wurtzite AlN co-doped with Zn (16.7% of cation sites) and Ta (8.33% of cation sites), zero stress, one Al36Zn8Ta4N48 special quasirandom structure (SQS), single-domain | HSE06 hybrid DFT (remark: not checked against measurements) | piezoelectric stress coefficient e33: 1.55 C/m2 | piezoelectric stress coefficient e31: -0.49 C/m2 | piezoelectric stress coefficient e15: -0.26 C/m2 | substrate-clamped piezoelectric coefficient (e31,f): -1.04 C/m2
pair of neutral Cr and Y atoms in vacuum, best candidate found for the electronic ground state | scalar-relativistic r2SCAN | highest occupied one-electron energy level at an internuclear separation of 1.2 Å: -3.45 eV | highest occupied one-electron energy level at an internuclear separation of 1.3 Å: -2.80 eV | highest occupied one-electron energy level at an internuclear separation of 1.4 Å: -2.37 eV | highest occupied one-electron energy level at an internuclear separation of 1.5 Å: -2.11 eV | highest occupied one-electron energy level at an internuclear separation of 1.6 Å: -3.12 eV | highest occupied one-electron energy level at an internuclear separation of 1.8 Å: -3.66 eV
the reaction Ir(EtCp)* → Ir* + (EtCp)* on Al/Ir-terminated IrAl(110) | rev-vdW-DF2 (remark: this method missed its lab check; the barrier may be too low, as DFT didn't follow the whole path; a much lower path may exist; DFT didn't follow the whole path) | E_TS − E_IS, with the adsorbed reactant as initial state: 2.22 eV
one Cd atom on a free-standing pristine HfSe2 monolayer with the octahedral 1T structure | RPBE on r2SCAN+rVV10 geometries (remark: the same calculation in r2SCAN+rVV10 missed its lab check; may not be converged) | energy at the penetration transition state, referenced to the free atom: 4.02 eV
diamond cubic Si, tellurium on a lattice site adjacent to a monovacancy, charge +1, spin 1/2, about Cs symmetry, nucleus: Si with 4 Si at 2.35 to 2.36 Å, 5.9 Å from the atom with the most spin | DD-PBE0 on HSE06 geometries | atomic spin population (Voronoi partitioning): 0.015 electrons
polar Pca2₁ phase of ZrO2 with 12.5 cat.% Sm and compensating vacancies on 3.12% of O sites, fully relaxed, one Zr28Sm4O62 special quasirandom structure (SQS), single-domain, x_1 along the long axis and x_3 along P, with P referenced to fluorite | r2SCAN+rVV10 (remark: not checked against measurements; a more distorted form of the stress-free polar phase is lower) | elastic stiffness constant C11: 324 GPa | elastic stiffness constant C22: 358 GPa | elastic stiffness constant C33: 373 GPa | elastic stiffness constant C23: 137 GPa | elastic stiffness constant C13: 121 GPa | elastic stiffness constant C12: 139 GPa
phosphosilicate glass with one P to eight Si (modelled as Si32P4O74), reaction P-O + H2O → P-OH + H-O of one molecule with one P-O bond, at one 1.59 Å bond picked as typical, with the attacked P bonded to 4 O, and the leaving O to 2 P at an angle of 133° to the bond | r2SCAN+rVV10 (remark: the glass is a bond-switching model) | ZPE correction to the energy of the reactant complex (relative to the isolated molecule and pristine glass): 0.09 eV | ΔZPE of reaction (vs. free molecule + bare glass): 0.12 eV
2H⁺/2e⁻ reduction of [SnCl(OH)4(H2O)]⁻ to [SnCl(OH)2]⁻ and 3 H2O in water | PBE0-D3(BJ)/SMD//B3LYP-D4 with 12 explicit outer waters (remark: the method's mean absolute error on like measurements is 0.19 V) | standard reduction potential vs. SHE: 0.21 V
amorphous-phase AlF3, reaction Al* + 3 F* + 2 PMe3(g) → Al vacancy + AlF3(PMe3)2(g) at a top Al atom (originally bonded to 5 F), simulation cell with a 1.39 nm² cross-section parallel to the surface | r2SCAN+rVV10 (remark: not checked against measurements; one site of one small amorphous model) | net reaction energy per atom removed: 2.06 eV
Ir (space group Fm-3m, No. 225), [010] step on the (100) surface, unreconstructed, monatomic step, from vicinal (301), terrace width 5.8 Å | r2SCAN+rVV10 on rescaled PBEsol geometries (remark: such dipoles came out smaller than the few measured ones) | step dipole moment per repeat unit (positive when it reduces the work function): 0.290 D
InGaZnO4 (amorphous), O atom (neighbours Ga at 1.86 Å (which has 4 O), Zn at 2.03 Å (5 O), Zn at 2.05 Å (4 O), In at 2.21 Å (5 O); 2.35 Å from the defect) at interstitial H (charge -1; as H on metal; nearest metals Zn at 1.7 Å, In at 1.8 Å, Zn at 2.8 Å, In at 2.8 Å and Ga at 2.9 Å) | HSE06 ΔSCF on r2SCAN geometries (remark: not checked against measurements; a learned potential made the glass; usually not the lowest form at this charge; without the cell's charged background, about 0.2 eV higher per unit of positive charge) | O 1s core-level shift (CLS) from the mean O binding energy in the pristine film: 0.20 eV
amorphous indium zinc oxide with an atomic In:Zn ratio of 1:1, Zn atom (with a share of the trapped electrons; neighbours O at 1.95, 1.97 and 2.01 Å; nearest metal In at 2.65 Å; 4.96 Å from the defect) at interstitial H (charge -1; as a hydroxyl; nearest metals Zn at 2.3 Å, In at 2.5 Å, In at 2.6 Å, In at 2.8 Å and In at 2.8 Å) | r2SCAN ΔSCF (remark: not checked against measurements; a learned potential made the glass; metals trap two of the electrons, and in HSE06 such forms are almost never as stable as charge +1; includes a lasting rearrangement of the glass; without the cell's charged background, about 0.2 eV higher per unit of positive charge) | Zn 2p core-level shift (CLS) from the mean Zn binding energy in the pristine film: -0.09 eV
Mo3Si (space group Pm-3n), randomly placed Si atoms on Mo sites, 6.2 per 100 lattice sites, or 8% of the Mo sites | DFT (PBEsol) | density ρ: 8.73 g/cc | volume change relative to the perfect crystal with the same number of lattice sites (uncertainty at least 0.5 percentage points): -0.3 %
non-crystalline SiO2 of normal mass density from a bond-switching simulation, reaction Si-O + H2O → Si-OH + H-O of one molecule with one Si-O bond, at the top of the barrier, for one 1.63 Å bond picked for a low TS, first shell of attacked Si: 4 O, of leaving O: 2 Si, angle at that O: 130° | r2SCAN+rVV10 (remark: the glass is a bond-switching model) | wavenumber of the imaginary mode with the remaining glass immobilised: 857 cm⁻¹ | distance of the departing oxygen atom from the attacked silicon atom: 1.98 Å | internuclear distance r between the attacked silicon and the oxygen of the attacking molecule: 1.73 Å | separation between the incoming molecule's O and the transferred H: 1.12 Å | separation between the departing oxygen and the hydrogen being transferred: 1.32 Å
bond scission in SiH2Cl* yielding SiH2* + Cl* on Si-terminated TiSi(210) (axes chosen so that b < c < a) | r2SCAN+rVV10//rev-vdW-DF2 (remark: the same calculation in rev-vdW-DF2 missed its lab check) | E_TS − E_IS, with the adsorbed reactant as initial state: 0.08 eV
Cu at the Σ19 (116)[1-10] symmetric tilt grain boundary in bcc Mo, one solute atom per 0.61 nm² | DFT (PBEsol) (remark: the same calculation in r2SCAN missed its lab check) | min E_seg vs. substitutional solute in bulk Mo (E_seg < 0: segregation favored): -1.33 eV